Simulation summary

the reaction SiH3F* → SiH2F* + H* on Mo(321) by harmonic transition-state theory on optB88-vdW//rev-vdW-DF2 (remark: the same calculation in rev-vdW-DF2 missed its lab check on barriers; it probably has a faster way to split) -> log10 k_fwd (s⁻¹) at 200 °C 12.8, log10 k_fwd (s⁻¹) at 300 °C 12.8, log10 k_fwd (s⁻¹) at 400 °C 12.8, log10 of the reverse rate constant in s⁻¹ at 300 °C, per site at unit coverages 3.5, log10 of the reaction probability per gas-surface collision at 300 °C 0.0
reaction Ru(EtCp)2* → Ru(cyclo[C(CHCH3)CHCHCHCH])(EtCp)* + H* on Ru(0001) precovered with 3.8 NH per nm², in-plane cell area 1.59 nm² by harmonic transition-state theory on optB88-vdW//rev-vdW-DF2 (remark: the same calculation in rev-vdW-DF2 missed its lab check on clean surfaces' barriers; may be too fast, as any rise to the separated fragments isn't counted) -> log10 k_fwd (s⁻¹) at 200 °C 5.8, log10 k_fwd (s⁻¹) at 300 °C 7.0, log10 k_fwd (s⁻¹) at 400 °C 7.9